Crystal & Space group & System & Method & Remark & Result & experimental value \\
\hline
HgTiO$_{2}$Cl$_{2}$ & Pmm2 & - & PBE+D3(BJ) & - & hole mass (harmonic mean over directions) 0.794 m_e & - \\
GeO2 & C2/c & - & r2SCAN meta-GGA & - & mean electron effective mass 0.45 electron masses & - \\
bismuth bromide & P6$_{3}$/m & - & r2SCAN meta-GGA & - & density 5.095 g/cm³; mean distance to the nearest neighbour 2.915 Å; lattice constant a 9.305 Å; lattice constant c 3.900 Å; mean distance from the Bi site to its 9 nearest neighbours 3.251 Å & BiBr3 (P21/c): density = 5720 kg/m³ (298 K) \\
barium & Im-3m & - & PET-OMAD-S (machine-learned potential) & - & longitudinal speed of sound in a polycrystal 1.932 km/s; transverse speed of sound in a polycrystal 1.179 km/s; elastic Debye temperature 99.95 K & longitudinal speed of sound = 2080 m/s (295 K), transverse speed of sound = 1160 m/s, or 1.16 km/s (W type (bcc)), Debye temperature = 111 K (calorimetric, limit T to 0 K) \\
HfTaPd2Si4 & Pm & - & DFT (PBE) & - & volume 16.1 Å³ per atom & - \\
LaMn$_{3}$B$_{4}$O$_{12}$ & R32 & - & PBE+U & - & lattice constant a 9.745 Å; lattice constant c 7.883 Å & - \\
Lu$_{4}$Co$_{3}$Ga$_{16}$ & P4/mmm & - & DFT (PBE) & - & lattice constant a 5.980 Å; lattice constant c 11.00 Å & - \\
TaV2MoO6 & R3 & - & DFT (PBE) & - & density of states within about 0.2 eV of the Fermi level 0.443 states/eV per atom; spin polarisation near the Fermi level 75.74 %; largest spin moment on one atom 1.183 μB & - \\
ordered In$_{0.5}$Ga$_{1.5}$O$_{3}$ & Cm & - & SevenNet-l3i5+D3(BJ) (machine-learned potential) & - & volume 11.7 Å³ per atom & - \\
ZrGeSi$_{4}$N$_{8}$ & Pm & -2.4% equibiaxial strain in (001) & DFT (PBE) & - & volume 11.7 Å³ per atom & - \\
Zr$_{2}$N$_{2}$S & P6$_{3}$/mmc & [1-100]–[11-20] shear strain: +2.25% & DFT-LDA & - & hole mass (harmonic mean over directions) 0.451 m_e; energy relative to the unstrained cell 1.488 meV/atom; shear stress 1.510 GPa & - \\
PbSi$_{2}$N$_{4}$ & P2$_{1}$/m & - & DFT (PBEsol) & - & mean electron effective mass 0.41 electron masses & - \\
BiSbSTe$_{2}$ & R3m & - & PET-MAD-S 1.6+D3(BJ) (machine-learned potential) & - & elastic constant C44 17.47 GPa; Poisson's ratio (Hill average) 0.242 & - \\
ordered FeS$_{0.5}$Se$_{0.5}$ & - & two-dimensional (2D) nanosheet, uniaxial strain ε$_{xx}$ = -1.5%, x ∥ shortest lattice vector & r2SCAN meta-GGA & doubtful: the k-mesh, or the interpolation on it, may be too coarse & work function 4.55 eV & - \\
zinc metastannate & R32 & - & r2SCAN meta-GGA & - & bulk modulus 179 GPa & - \\
Sr$_{2}$HgB$_{2}$O$_{6}$ & R-3m & -1% equibiaxial strain in (0001) & HSE06@PBE & - & calculated band gap 3.13 eV & - \\